First-principles data

| compound | space group | functional | heat of formation [eV/atom] |
|---|---|---|---|
| B2 ZrOs | - | r²SCAN | -0.6 |
| Ba1 O3 Po1 | P2₁/m, no. 11 | r2SCAN+rVV10 | -2.0 |
| Ag1 Cr2 O8 Y1 | I-4, no. 82 | r²SCAN | -2.1 |
| B1 K3 P2 | C2/c, no. 15 | r2SCAN+rVV10 | -0.5 |